Computed values

compound  space group  functional  formation enthalpy [eV atom⁻¹]  observed
titania-B  -  r2SCAN meta-GGA  -3.33  TiO2 (phase not stated): formation enthalpy -912 kJ/mol (298 K)
SbTe5  P2/m  r²SCAN+rVV10  0.01  -
cinnabar (mercuric sulfide)  -  HSE06+D3  -0.25  formation enthalpy -58.2 kJ/mol (α (cinnabar), 298 K)
Ho₄GeSi₃  Pmm2  r2SCAN meta-GGA  -0.92  -
monoclinic Cu₂SiS₃  -  HSE06 hybrid DFT  -0.58  -
HfZnAl2  Cmcm  r2SCAN meta-GGA  -0.29  -
Zr₂Se₃  C2/m  r2SCAN meta-GGA  -1.58  -
tetragonal CaTiO3  I4/mcm  r2SCAN meta-GGA  -3.43  CaTiO3 (Pnma): formation enthalpy -1660.6 kJ/mol (298 K)
NaBiTe₂  R3̄m  r²SCAN+rVV10  -0.64  -
Ca₅Pt₃  I4/mcm  r2SCAN meta-GGA  -0.85  -
Sr₂Cu₃O₅  Immm  r²SCAN+U  -1.72  -
TiMo  Cmmm  revTPSS  -0.07  -
2H-tungsten disulphide  P6₃/mmc  r²SCAN+rVV10  -0.92  formation enthalpy -259.4 kJ/mol (C7, 298.15 K)
glaserite-type Rb₃NaRu₂O₈  -  r2SCAN meta-GGA  -1.47  -
Nb₂BS MAX phase  -  r2SCAN meta-GGA  -1.02  -
CuZn₂GaTe₄  I4̄2m  r2SCAN meta-GGA  -0.45  -
Ba₂LaTaO₆  C2/m  r²SCAN0  -3.42  -
La3ScO6  R-3  r2SCAN meta-GGA  -3.71  -
Mg₂VSbO₆  R3  r²SCAN+U  -2.47  -
TaMo4  I4/m  r2SCAN meta-GGA  -0.11  -
Zr₂AlSi₂  P4/mbm  r2SCAN meta-GGA  -0.69  -
CaTi₂O₅  Cmcm  r2SCAN meta-GGA  -3.38  -
ThNiAl  P6̄2m  r2SCAN meta-GGA  -0.60  -
ZnGa₄As₄S  R3m  HSE06 hybrid DFT  -0.53  -
Cu4(SO4)Te  P213  r2SCAN meta-GGA  -0.68  -
CaFe2O4-type strontium indate  -  r2SCAN meta-GGA  -2.25  -
Gd₃MgO  Pm3̄m  r2SCAN meta-GGA  -1.24  -
ZrSiO₃  R3̄  r²SCAN+U+rVV10  -2.82  -
Ca₆Mg₂N  Fm3̄m  r2SCAN meta-GGA  -0.36  -
K₃BS₃  P2₁/c  HSE06 hybrid DFT  -1.13  -
Ca₃VO₆  Cmc2₁  r2SCAN meta-GGA  -2.92  -
Al₂SiSe  I4̄2d  HSE06+D3  -0.31  -